compound; theory; remark; result
Ir/Cu(100) (single adatom, 3% biaxial compression); transition-state theory on PBEsol with r2SCAN+rVV10's prefactor; not checked against measurements; "surface-diffusion hop rate per path, lowest-barrier direction, 25 °C 2.6e-06 s⁻¹; surface-diffusion hop rate per path, lowest-barrier direction, 100 °C 0.011 s⁻¹; surface-diffusion hop rate per path, lowest-barrier direction, 250 °C 150 s⁻¹; surface-diffusion hop rate per path, lowest-barrier direction, 400 °C 30000 s⁻¹"
Co monomer on a monolayer of W strained pseudomorphically to Mo(110); transition-state theory on RPBE with r2SCAN+rVV10's prefactor; "not checked against measurements; functionals disagree on its spin; the added element's arrangement is assumed"; "surface-diffusion hop rate per path, lowest-barrier direction, 25 °C 1300 s⁻¹; surface-diffusion hop rate per path, lowest-barrier direction, 100 °C 96000 s⁻¹; surface-diffusion hop rate per path, lowest-barrier direction, 250 °C 1.3e+07 s⁻¹; surface-diffusion hop rate per path, lowest-barrier direction, 400 °C 2.1e+08 s⁻¹"
lone Mo adatom on the Ge-alloyed Ru(0001) surface, with Ge in 25% of top-layer sites; transition-state theory on RPBE with PBEsol's prefactor; "not checked against measurements; the added element's arrangement is assumed"; "surface-diffusion hop rate per path, lowest-barrier direction, 25 °C 790 s⁻¹; surface-diffusion hop rate per path, lowest-barrier direction, 100 °C 66000 s⁻¹; surface-diffusion hop rate per path, lowest-barrier direction, 250 °C 1e+07 s⁻¹; surface-diffusion hop rate per path, lowest-barrier direction, 400 °C 1.7e+08 s⁻¹"
single Co atom adsorbed on TiN(111) with a complete O overlayer at the bulk-continuation N sites; transition-state theory on r2SCAN+rVV10; "this method missed its lab check on barriers; an idealized termination"; "surface-diffusion hop rate per path, lowest-barrier direction, 25 °C 420000 s⁻¹; surface-diffusion hop rate per path, lowest-barrier direction, 100 °C 1e+07 s⁻¹; surface-diffusion hop rate per path, lowest-barrier direction, 250 °C 4.1e+08 s⁻¹; surface-diffusion hop rate per path, lowest-barrier direction, 400 °C 3.1e+09 s⁻¹"
Ir monomer on Co(0001); transition-state theory on RPBE; "the same calculation in r2SCAN+rVV10 missed its lab check on barriers; only a scale, as the barrier is under 3 kT"; surface-diffusion hop rate per path, lowest-barrier direction, 400 °C 1.4e+11 s⁻¹
isolated Rh adatom on Rh(111) with 0.25 ML I; transition-state theory on RPBE; "not checked against measurements; the added element's arrangement is assumed; the prefactor is assumed, and may be tenfold off"; "surface-diffusion hop rate per path, lowest-barrier direction, 25 °C 4.2e+06 s⁻¹; surface-diffusion hop rate per path, lowest-barrier direction, 100 °C 9.1e+07 s⁻¹; surface-diffusion hop rate per path, lowest-barrier direction, 250 °C 3.3e+09 s⁻¹; surface-diffusion hop rate per path, lowest-barrier direction, 400 °C 2.6e+10 s⁻¹"
a single Mo adatom on W(110) with Sn in a quarter of its top layer; transition-state theory on r2SCAN+rVV10; "not checked against measurements; the added element's arrangement is assumed"; "surface-diffusion hop rate per path, lowest-barrier direction, 25 °C 6.6e-19 s⁻¹; surface-diffusion hop rate per path, lowest-barrier direction, 100 °C 1e-12 s⁻¹; surface-diffusion hop rate per path, lowest-barrier direction, 250 °C 1.1e-05 s⁻¹; surface-diffusion hop rate per path, lowest-barrier direction, 400 °C 0.092 s⁻¹"
adsorbed Ti monomer on two Ti monolayers grown pseudomorphically on Ta(110); transition-state theory on RPBE with PBEsol's prefactor; "not checked against measurements; the added element's arrangement is assumed"; "surface-diffusion hop rate per path, lowest-barrier direction, 25 °C 4.4e+09 s⁻¹; surface-diffusion hop rate per path, lowest-barrier direction, 100 °C 1.4e+10 s⁻¹; surface-diffusion hop rate per path, lowest-barrier direction, 250 °C 4.8e+10 s⁻¹"